Relaxed structures from a DFT study of Ga on B's site at the perfect screw dislocation in BN (F-43m)

They can include metastable forms and reference structures, such as a clean host or a free molecule. Learned potentials proposed many of the starting structures, and made any amorphous part.

The defect in the dipole's cell (B287GaN288), relaxed in r2SCAN:
576
Lattice="13.5706 -12.5353 1.2763 13.1723 12.5353 -1.2763 0 0 10.2107" pbc="T T T"
N 7.886 5.99 -0.6
B 9.378 6.497 -0.475
N 9.38 8.045 -0.451
N 10.877 3.887 -0.351
N 16.781 6.043 -0.36
B 18.264 6.565 -0.436
N 15.314 3.938 -0.276
B 12.352 4.422 -0.31
B 16.779 4.491 -0.333
N 12.346 5.985 -0.334
B 13.819 6.524 -0.311
N 13.814 8.087 -0.285
B 10.856 8.577 -0.338
B 15.282 8.627 -0.28
N 10.855 10.133 -0.252
N 13.867 1.825 -0.155
B 15.324 2.371 -0.194
N 15.265 10.192 -0.201
B 12.308 10.679 -0.17
N 12.462 -0.291 0.032
N 16.681 -0.316 0.044
B 9.502 0.194 0.01
B 25.106 0.225 0.006
B 2.741 0.286 0.022
B 13.895 0.254 -0.015
Ga 18.349 0.316 0.031
B 16.879 -1.839 0.201
N 8.149 -0.385 0.244
B 7.046 0.388 0.244
N 2.707 1.853 0.167
N 11.042 -2.4 0.253
B 4.158 2.399 0.251
N 4.16 3.952 0.342
B 19.955 -3.904 0.517
N 19.965 -2.341 0.483
B 8.082 -1.858 0.48
N 7.128 1.864 0.508
B 22.03 2.329 0.474
N 22.014 3.895 0.507
B 5.638 4.475 0.46
B 7.133 6.53 0.608
B 6.575 -3.895 0.763
N 6.572 -2.333 0.812
B 21.479 -1.869 0.797
N 20.493 1.854 0.774
B 8.648 2.331 0.795
N 8.64 3.892 0.766
B 19.011 4.496 0.817
N 10.123 5.97 0.847
N 19.013 6.04 0.793
N 5.087 -4.413 0.862
N 17.518 3.992 0.947
B 10.129 4.41 0.867
B 11.602 6.501 0.921
B 16.036 6.554 0.941
N 11.599 8.06 0.949
N 21.577 -0.396 1.009
B 17.521 2.453 1.016
N 13.099 3.908 0.998
B 14.568 4.449 0.992
N 14.563 6.012 0.965
N 16.031 8.115 0.964
B 13.068 8.6 1.003
B 3.55 -1.804 1.082
B 20.481 0.369 1.112
N 11.656 1.798 1.081
N 16.074 1.855 1.102
B 13.114 2.341 1.081
N 13.056 10.163 1.083
B 14.51 10.708 1.119
N 25.855 -0.289 1.244
N 10.284 -0.32 1.344
N 14.629 -0.267 1.322
N 3.497 -0.233 1.252
B 11.708 0.224 1.268
B 22.909 0.191 1.251
B 0.548 0.256 1.292
B 4.921 0.324 1.333
B 16.055 0.268 1.271
B 14.691 -1.842 1.441
N 11.867 -10.735 1.47
B 13.321 -10.194 1.471
N 13.24 -2.379 1.474
B 10.294 -1.879 1.527
N 19.217 -0.299 1.538
N 4.905 1.879 1.525
N 13.302 -8.629 1.553
B 14.77 -8.091 1.56
N 14.763 -6.529 1.588
B 11.798 -6.036 1.632
B 16.237 -5.994 1.614
N 11.792 -4.477 1.605
N 16.229 -4.434 1.593
B 13.259 -3.942 1.552
B 17.708 -3.902 1.636
N 17.695 -2.336 1.565
N 22.806 1.779 1.593
B 10.33 -8.123 1.685
N 10.321 -6.563 1.706
N 8.834 -2.418 1.701
B 19.213 -1.845 1.659
B 6.365 2.41 1.71
N 19.213 -6.511 1.761
B 8.828 -3.948 1.772
N 6.388 3.944 1.785
B 7.332 -5.992 1.946
N 20.707 -4.453 1.881
B 21.256 4.44 1.871
N 7.33 -4.439 1.955
N 19.757 3.949 2.04
B 7.885 4.436 1.955
N 7.886 5.99 1.953
B 22.205 -3.957 2.061
N 22.216 -2.427 2.132
B 19.736 2.411 2.116
B 9.377 6.497 2.078
B 18.262 6.564 2.119
N 9.379 8.046 2.102
B 4.335 -3.891 2.198
B 5.786 -1.792 2.248
N 9.425 1.778 2.229
N 10.877 3.886 2.201
B 12.352 4.422 2.243
B 16.778 4.489 2.228
N 12.346 5.985 2.219
N 16.779 6.043 2.198
B 13.819 6.524 2.242
B 10.855 8.578 2.215
N 4.317 -2.323 2.279
B 23.676 -1.882 2.304
N 18.279 1.873 2.29
B 10.892 2.317 2.282
N 15.312 3.936 2.279
N 13.814 8.087 2.268
B 15.282 8.627 2.274
N 10.852 10.134 2.301
N 13.868 1.825 2.399
B 15.324 2.37 2.361
N 15.265 10.192 2.352
B 12.306 10.679 2.382
N 1.301 -0.26 2.528
N 23.671 -0.321 2.484
N 5.695 -0.205 2.532
B 13.893 0.253 2.547
N 12.459 -0.291 2.591
N 16.864 -0.244 2.59
B 9.502 0.194 2.563
B 25.094 0.225 2.562
B 2.741 0.286 2.576
B 18.305 0.298 2.574
N 14.076 -10.71 2.707
B 15.529 -10.167 2.743
B 12.493 -1.859 2.727
N 2.707 1.852 2.72
B 11.099 -10.217 2.821
N 15.516 -8.604 2.826
N 14.009 -4.454 2.84
B 15.479 -3.918 2.835
N 11.041 -2.402 2.807
N 15.458 -2.352 2.758
B 16.92 -1.817 2.755
N 8.149 -0.386 2.798
B 7.046 0.388 2.797
B 4.158 2.398 2.804
N 11.079 -8.647 2.903
B 12.553 -8.114 2.862
B 16.985 -8.067 2.882
N 12.544 -6.552 2.887
N 16.983 -6.51 2.913
B 14.018 -6.016 2.864
B 11.048 -3.957 2.893
N 4.159 3.951 2.895
B 9.574 -6.034 3.028
B 18.463 -5.986 2.99
N 9.573 -4.485 3.006
N 18.46 -4.429 2.973
N 19.952 -2.367 3.043
B 8.082 -1.858 3.033
B 22.021 2.332 3.033
B 5.638 4.473 3.013
B 19.954 -3.921 3.082
N 7.128 1.864 3.061
N 22.01 3.894 3.06
N 8.083 -6.539 3.153
B 7.134 6.526 3.163
B 6.575 -3.896 3.316
N 20.497 1.863 3.323
B 8.648 2.33 3.347
N 8.64 3.891 3.319
N 19.011 6.031 3.345
N 5.087 -4.414 3.416
N 6.571 -2.334 3.365
B 21.462 -1.869 3.354
B 10.128 4.41 3.42
B 19.006 4.48 3.367
N 10.123 5.969 3.399
N 17.527 3.957 3.484
B 14.567 4.448 3.545
N 14.563 6.012 3.518
B 11.602 6.501 3.474
B 16.036 6.553 3.494
N 11.599 8.06 3.501
N 16.03 8.114 3.517
B 3.55 -1.804 3.635
N 21.519 -0.389 3.575
B 20.413 0.384 3.599
N 11.656 1.799 3.634
B 13.114 2.341 3.634
B 17.523 2.399 3.573
N 13.099 3.908 3.552
B 13.068 8.6 3.555
N 13.056 10.163 3.634
N 16.073 1.851 3.659
B 14.51 10.708 3.671
N 25.849 -0.289 3.797
N 3.497 -0.233 3.805
B 11.708 0.224 3.822
B 22.877 0.193 3.811
B 0.546 0.256 3.844
B 16.102 0.281 3.813
N 10.284 -0.32 3.898
N 14.661 -0.264 3.858
N 19.06 -0.211 3.899
B 4.921 0.324 3.885
N 11.862 -10.737 4.023
B 13.319 -10.195 4.024
N 13.247 -2.375 4.025
B 14.702 -1.833 3.989
N 13.301 -8.629 4.106
B 14.77 -8.091 4.113
N 14.763 -6.528 4.141
N 16.23 -4.431 4.145
B 13.262 -3.939 4.104
N 17.687 -2.334 4.113
B 10.294 -1.88 4.08
N 22.799 1.778 4.148
N 4.905 1.879 4.078
B 10.328 -8.124 4.237
B 11.799 -6.035 4.184
B 16.237 -5.993 4.166
N 11.794 -4.476 4.158
B 17.707 -3.904 4.189
B 19.161 -1.81 4.157
N 10.319 -6.564 4.259
N 19.213 -6.513 4.314
B 8.827 -3.951 4.325
N 8.834 -2.419 4.254
B 6.365 2.409 4.262
N 6.388 3.943 4.338
N 20.706 -4.456 4.434
B 21.255 4.441 4.425
B 7.329 -5.998 4.499
N 7.329 -4.443 4.507
B 7.886 4.435 4.508
N 7.887 5.987 4.504
B 22.204 -3.956 4.613
N 19.757 3.95 4.593
B 9.378 6.497 4.63
N 22.21 -2.422 4.683
B 19.732 2.414 4.668
N 16.782 6.034 4.745
B 18.262 6.559 4.669
N 9.38 8.046 4.652
B 4.335 -3.892 4.751
N 4.317 -2.323 4.831
B 5.786 -1.792 4.801
N 9.424 1.778 4.782
B 10.892 2.317 4.835
N 10.876 3.887 4.754
N 15.314 3.934 4.83
B 12.351 4.422 4.796
B 16.783 4.475 4.774
N 12.346 5.985 4.771
B 13.819 6.524 4.794
N 13.813 8.087 4.82
B 10.856 8.578 4.766
B 15.282 8.628 4.825
B 23.673 -1.88 4.856
N 18.27 1.884 4.85
B 15.324 2.369 4.914
N 10.854 10.135 4.85
N 15.265 10.192 4.904
B 12.307 10.68 4.933
N 23.659 -0.32 5.036
N 13.87 1.825 4.951
N 1.301 -0.26 5.079
N 12.468 -0.29 5.138
N 5.695 -0.205 5.085
N 16.854 -0.236 5.135
B 9.501 0.194 5.116
B 25.089 0.225 5.113
B 2.741 0.286 5.128
B 13.908 0.255 5.092
B 18.283 0.319 5.067
N 14.074 -10.711 5.259
B 15.528 -10.167 5.295
N 15.459 -2.349 5.309
B 12.497 -1.857 5.277
B 16.915 -1.809 5.304
N 8.148 -0.386 5.35
B 7.046 0.388 5.35
N 2.707 1.852 5.272
B 11.095 -10.219 5.374
N 15.516 -8.604 5.379
B 12.552 -8.114 5.414
B 16.985 -8.066 5.435
N 12.544 -6.551 5.439
B 14.018 -6.015 5.416
N 14.01 -4.452 5.392
B 11.049 -3.957 5.445
B 15.48 -3.915 5.387
N 11.043 -2.401 5.359
B 4.158 2.398 5.357
N 4.159 3.952 5.447
N 11.077 -8.648 5.455
N 16.983 -6.509 5.465
B 18.464 -5.985 5.542
N 18.46 -4.425 5.524
B 9.573 -6.034 5.581
N 9.573 -4.485 5.558
B 19.95 -3.911 5.624
N 19.944 -2.346 5.571
B 8.081 -1.859 5.585
N 7.128 1.864 5.614
B 22.02 2.333 5.584
N 22.012 3.896 5.613
B 5.638 4.474 5.566
N 8.082 -6.539 5.706
B 7.135 6.527 5.712
B 6.574 -3.898 5.868
N 6.571 -2.335 5.917
B 21.458 -1.863 5.906
N 20.501 1.868 5.865
B 8.648 2.33 5.9
N 8.64 3.891 5.872
B 19.007 4.483 5.918
N 19.011 6.033 5.896
N 5.087 -4.416 5.967
N 17.528 3.962 6.035
B 10.128 4.41 5.972
N 10.123 5.97 5.952
B 11.602 6.501 6.026
B 16.036 6.553 6.043
N 21.517 -0.385 6.139
B 20.411 0.389 6.12
B 17.527 2.406 6.124
N 13.099 3.908 6.103
B 14.568 4.448 6.097
N 14.563 6.012 6.069
N 11.6 8.06 6.053
N 16.031 8.115 6.067
B 13.068 8.6 6.107
B 3.551 -1.804 6.187
N 11.656 1.799 6.185
N 16.074 1.855 6.213
B 13.114 2.341 6.185
N 13.057 10.164 6.186
B 14.511 10.708 6.223
N 25.85 -0.289 6.346
N 10.284 -0.319 6.447
N 14.661 -0.262 6.409
N 3.497 -0.232 6.357
N 19.051 -0.199 6.361
B 11.709 0.224 6.371
B 22.878 0.195 6.372
B 0.547 0.257 6.395
B 4.921 0.324 6.438
B 16.102 0.286 6.363
B 14.702 -1.83 6.541
N 11.86 -10.737 6.575
B 13.318 -10.195 6.576
N 13.248 -2.374 6.577
B 10.294 -1.879 6.631
N 4.905 1.879 6.631
N 13.301 -8.629 6.658
B 14.77 -8.09 6.665
N 14.763 -6.528 6.693
B 11.799 -6.034 6.737
B 16.237 -5.992 6.719
N 11.794 -4.475 6.71
N 16.231 -4.429 6.697
B 13.263 -3.938 6.657
B 17.708 -3.901 6.741
N 17.687 -2.329 6.66
B 19.152 -1.8 6.675
N 22.8 1.78 6.702
B 10.328 -8.123 6.79
N 10.32 -6.563 6.811
N 8.834 -2.419 6.806
B 6.365 2.41 6.815
N 19.213 -6.512 6.866
B 8.827 -3.95 6.877
N 6.388 3.944 6.89
N 20.709 -4.458 6.979
B 21.258 4.445 6.977
B 7.329 -5.996 7.051
N 7.329 -4.442 7.059
N 19.761 3.955 7.143
B 7.885 4.437 7.061
N 7.887 5.99 7.057
B 22.207 -3.957 7.162
N 22.219 -2.424 7.231
B 19.741 2.419 7.215
B 9.378 6.498 7.182
B 18.263 6.565 7.22
N 9.381 8.046 7.204
B 4.335 -3.892 7.302
N 9.425 1.778 7.334
N 10.877 3.887 7.306
B 12.352 4.422 7.348
B 16.78 4.491 7.319
N 12.346 5.985 7.323
N 16.78 6.044 7.293
B 13.819 6.524 7.347
B 10.857 8.578 7.318
N 4.317 -2.323 7.383
B 23.679 -1.88 7.405
B 5.786 -1.792 7.353
N 18.279 1.892 7.397
B 10.892 2.317 7.387
N 15.313 3.937 7.382
N 13.814 8.087 7.372
B 15.282 8.627 7.377
N 10.857 10.134 7.403
N 13.867 1.826 7.502
B 15.324 2.37 7.466
N 15.265 10.192 7.456
B 12.31 10.68 7.485
N 1.302 -0.26 7.631
N 23.673 -0.319 7.585
N 5.695 -0.204 7.637
B 13.897 0.254 7.64
B 18.301 0.322 7.572
N 12.461 -0.29 7.686
N 16.863 -0.234 7.689
B 9.502 0.194 7.668
B 25.096 0.226 7.663
B 2.741 0.286 7.679
N 14.074 -10.71 7.811
B 15.528 -10.167 7.848
B 12.493 -1.858 7.827
N 2.707 1.853 7.825
B 11.096 -10.217 7.927
N 15.516 -8.604 7.931
N 14.01 -4.452 7.944
B 15.48 -3.915 7.94
N 11.042 -2.401 7.91
N 15.459 -2.348 7.862
B 16.918 -1.805 7.855
N 8.149 -0.385 7.902
B 7.046 0.388 7.902
B 4.158 2.399 7.909
N 11.078 -8.647 8.007
B 12.552 -8.114 7.966
B 16.985 -8.066 7.987
N 12.545 -6.551 7.992
N 16.983 -6.509 8.017
B 14.018 -6.015 7.969
B 11.048 -3.956 7.997
N 4.16 3.952 7.999
B 9.574 -6.032 8.133
B 18.464 -5.984 8.094
N 9.573 -4.484 8.111
N 18.462 -4.425 8.075
N 19.968 -2.376 8.118
B 8.082 -1.858 8.137
B 22.029 2.339 8.136
B 5.638 4.475 8.118
B 19.959 -3.919 8.173
N 7.128 1.864 8.166
N 22.019 3.903 8.165
N 8.084 -6.536 8.258
B 7.134 6.53 8.267
B 6.575 -3.895 8.42
N 20.52 1.876 8.407
N 8.64 3.892 8.424
N 19.014 6.042 8.448
N 5.087 -4.413 8.519
N 6.571 -2.334 8.47
B 21.481 -1.869 8.459
B 8.648 2.331 8.453
B 10.128 4.411 8.525
B 19.013 4.497 8.466
N 10.123 5.97 8.505
B 20.48 0.378 8.605
N 17.521 3.993 8.571
B 14.568 4.449 8.648
N 14.563 6.013 8.622
B 11.602 6.501 8.579
B 16.036 6.555 8.596
N 11.6 8.06 8.606
N 16.031 8.115 8.62
B 3.551 -1.804 8.739
N 21.572 -0.396 8.703
N 11.656 1.799 8.738
B 13.114 2.341 8.737
B 17.525 2.454 8.658
N 13.099 3.908 8.656
B 13.068 8.6 8.66
N 13.057 10.164 8.74
N 19.177 -0.254 8.755
N 16.074 1.856 8.767
B 14.511 10.708 8.777
N 14.634 -0.263 8.947
N 25.856 -0.289 8.898
N 3.497 -0.232 8.909
B 11.708 0.225 8.923
B 22.906 0.191 8.93
B 0.55 0.257 8.947
B 16.07 0.273 8.91
N 10.284 -0.319 9
B 4.921 0.325 8.99
N 11.863 -10.736 9.127
B 13.32 -10.194 9.129
N 13.241 -2.378 9.128
B 14.69 -1.838 9.091
N 13.302 -8.629 9.211
B 14.77 -8.09 9.217
N 14.763 -6.528 9.245
N 16.231 -4.43 9.249
B 13.26 -3.941 9.209
N 17.689 -2.32 9.21
B 10.294 -1.879 9.183
B 19.177 -1.809 9.199
N 4.905 1.88 9.183
B 10.33 -8.12 9.342
B 11.799 -6.034 9.289
B 16.238 -5.993 9.271
N 11.793 -4.476 9.262
B 17.711 -3.899 9.292
N 22.806 1.781 9.256
N 10.322 -6.56 9.363
N 19.213 -6.511 9.419
B 8.828 -3.948 9.43
N 8.834 -2.417 9.358
B 6.365 2.41 9.367
N 6.388 3.944 9.443
N 20.709 -4.454 9.537
B 21.266 4.459 9.529
B 7.332 -5.991 9.603
N 7.331 -4.438 9.612
B 7.885 4.437 9.613
B 22.209 -3.959 9.717
N 19.785 3.984 9.693
N 22.225 -2.431 9.786
B 19.755 2.461 9.762
B 4.336 -3.891 9.855
N 4.317 -2.323 9.936
B 5.786 -1.791 9.906
N 9.425 1.778 9.887
N 18.282 2.09 9.914
B 10.892 2.317 9.94
B 23.685 -1.883 9.959
N 23.693 -0.32 10.14
N 1.302 -0.26 10.185
N 5.695 -0.204 10.19
N 14.076 -10.71 10.363
B 15.529 -10.167 10.4
N 15.436 -2.382 10.418
B 12.493 -1.859 10.382
B 11.1 -10.216 10.48
N 15.517 -8.604 10.484
B 12.552 -8.114 10.52
B 16.985 -8.065 10.54
N 12.543 -6.553 10.545
B 14.015 -6.019 10.522
N 14.003 -4.462 10.497
B 11.048 -3.956 10.55
B 15.469 -3.929 10.494
N 11.08 -8.647 10.561
N 16.984 -6.508 10.57
B 18.465 -5.982 10.647
N 18.463 -4.42 10.628
B 9.577 -6.028 10.686
N 9.575 -4.481 10.664
N 8.09 -6.527 10.811
